SnCuGe in F-43m / GGA-PBEsol / bulk modulus B: 84 GPa
MoW2Ru9 in P-3m1 / PET-MAD-S 1.6 (machine-learned potential) / bulk modulus B: 258 GPa